the reaction Ru(C2H5)Cp(CO)2* + O* → Ru(cyclo[CCHCHCHCH])(C2H5)(CO)2* + OH* on Ru(10-15) was studied in harmonic transition-state theory on optB88-vdW//rev-vdW-DF2 (remark: the same calculation in rev-vdW-DF2 missed its lab check on barriers), where its base-10 logarithm of the per-site forward rate constant in s⁻¹ at 200 °C and unit coverages equals -1.7, its base-10 logarithm of the per-site forward rate constant in s⁻¹ at 300 °C and unit coverages equals 0.8, its base-10 logarithm of the per-site forward rate constant in s⁻¹ at 400 °C and unit coverages equals 2.5 and its base-10 logarithm of the per-site reverse rate constant in s⁻¹ at 300 °C and unit coverages equals -8.8.
Within r2SCAN meta-GGA, an O atom (bonded to 2 In and 2 Zn; 3.18 Å from the defect) at interstitial H (charge -1; as H on metal; nearest metals Zn at 1.7 Å, Zn at 1.8 Å, Ga at 2.2 Å, Zn at 2.9 Å and Zn at 3.1 Å) in amorphous In-Ga-Zn-O (In:Ga:Zn = 1:1:2) (remark: not checked against measurements; a learned potential made the glass; usually not the lowest form at this charge; includes a lasting rearrangement of the glass; without the cell's charged background, about 0.2 eV higher per unit of positive charge; with the core hole its sign may differ) is found to have an initial-state O 1s core-level binding energy shift relative to the O average in the defect-free film of -0.04 eV and an initial-state O 1s core-level binding energy shift relative to the same atom in the defect-free structure of 0.14 eV.
Within transition-state theory on rev-vdW-DF2//r2SCAN+rVV10, the reaction MoO2Cl2 → MoO2Cl* + Cl* (dissociative adsorption) on clean GaN(10-10) (periodic surface cell, 0.99 nm²) (remark: r2SCAN+rVV10 missed its lab check on barriers; a higher saddle may lie on the way; the saddle covers only a later part of the step; the saddle may be that of another motion) is found to have a log10 of the rate constant in s⁻¹ from the start of the path at 100 °C of 5.8, a log10 of the rate constant in s⁻¹ from the start of the path at 200 °C of 7.2, a log10 of the rate constant in s⁻¹ from the start of the path at 300 °C of 8.1 and a log10 of the rate constant in s⁻¹ from the start of the path at 400 °C of 8.7.
An O atom (neighbours Ga at 1.90 Å (which has 4 O), Zn at 1.97 Å (4 O), In at 2.24 Å (5 O), In at 2.28 Å (6 O)) in amorphous InGaZnO4 (cooled at 270 K/ps) (defect-free, quenched sample 8) was studied in r2SCAN meta-GGA (remark: not checked against measurements; a learned potential made the glass), where its initial-state O 1s core-level binding energy shift relative to the O average in the defect-free film equals 0.66 eV.
Within r2SCAN meta-GGA, cleavage through a sheet of interstitial N in the (111) plane of Rh [Fm-3m] (4.0 N per nm² or 1 per 4 primitive cells of the plane, neutral cell, cut between atomic planes 2.19 Å apart) (remark: not checked against measurements) is found to have a change in unrelaxed cleavage energy per N atom with respect to the pristine crystal of -1.81 eV, a critical cleavage stress σc for rigid separation of 28.6 GPa and a peak traction change Δσ_max/σ_max,0 relative to the pure crystal of -17.2 %.
Within r2SCAN meta-GGA, an O atom (bonded to 1 In and 2 Ga; 2.44 Å from the defect) at interstitial H (charge +1; as a hydroxyl; nearest metals Zn at 2.4 Å, Ga at 2.4 Å, In at 2.4 Å, Ga at 2.8 Å and In at 2.8 Å) in amorphous In-Ga-Zn oxide (In:Ga:Zn = 1:2:1) (remark: such values missed their lab check; a learned potential made the glass) is found to have a ¹⁷O C_Q of 6.18 MHz and a ηQ of 0.35.
Within detailed balance with unit sticking on RPBE//rev-vdW-DF2, cyclo[CH2CH2CH2CHCH] adsorbed on Ni/Si-terminated NiSi(010) (axes b < a < c) (remark: the same calculation in rev-vdW-DF2 missed its lab check on binding energies) is found to have a common logarithm of the desorption rate coefficient k_des in s⁻¹ at 200 °C of 10.0, a common logarithm of the desorption rate coefficient k_des in s⁻¹ at 300 °C of 11.4 and a common logarithm of the desorption rate coefficient k_des in s⁻¹ at 400 °C of 12.4.
Within CCSD(T)//ωB97X-D3(BJ), the gas-phase dissociative electron attachment e⁻ + Y(SiH3)Cl2 → Y(SiH3)Cl + Cl⁻ (remark: not checked against measurements) is found to have a thermochemical threshold at 0 K of 1.89 eV.
Within a collision-limit estimate on PBE0-D3(BJ), the gas-phase reaction TeMeF → TeMe + F (remark: not checked against measurements; spin-orbit coupling is treated only roughly) is found to have a log10 of the upper limit to the high-pressure-limit rate constant (s⁻¹) at 200 °C of -21.2, a log10 of the upper limit to the high-pressure-limit rate constant (s⁻¹) at 300 °C of -14.7 and a log10 of the upper limit to the high-pressure-limit rate constant (s⁻¹) at 400 °C of -10.1.
Within ωB97M-V without VV10//ωB97X-D3(BJ), gaseous AlCl2(NHMe) (name: dichloro(methylamido)aluminium) is found to have a magnitude of the dipole moment of 2.34 D.
An O atom (bonded to 3 Ga at 1.85 to 2.07 Å) in amorphous Ga-Zn-O with Ga:Zn = 2:1 (no defects, quench #2) was studied in r2SCAN with semicore states (remark: such values missed their lab check; a learned potential made the glass), where its ¹⁷O C_Q equals 3.91 MHz.
the gas-phase dissociation AcOMe → CH3CO + OCH3 (parent molecule: methyl acetate) was studied in CCSD(T)//ωB97X-D3(BJ) (remark: not checked against measurements), where its bond dissociation energy (BDE) at 0 K equals 4.27 eV.